DFT results

clean Ru(0001), surface Ru atom (bonded to 9 Ru, and to Al of the adsorbate; level with the adsorbate-free surface's top heavy atom; one of 2 alike) beside reacted AlMeCl2 (split into CH3AlCl (on Ru) and Cl (on Ru)), adsorbate coverage of 0.99 per nm² / r2SCAN+rVV10 (remark: other products may be lower) / shortest Ru–Ru bond length 2.57 Å / maximum Ru–Ru bond length 2.76 Å / substrate–adsorbate bond distance d(Ru–Al) 2.57 Å